Simulation summary

Formula; Theory; Conduction band offset E_c(In0.25Ga0.75As0.5Sb0.5) − E_c(In0.375Al0.0625Ga0.5625As) [eV]; Valence band offset E_v(In0.375Al0.0625Ga0.5625As) − E_v(In0.25Ga0.75As0.5Sb0.5) [eV]; Calculated energy gap of In0.375Al0.0625Ga0.5625As [eV]; Calculated energy gap of In0.25Ga0.75As0.5Sb0.5 [eV]
In0.375Al0.0625Ga0.5625As/In0.25Ga0.75As0.5Sb0.5 on InP(001); HSE06 + SOC; 0.255; -0.446; 0.719; 0.527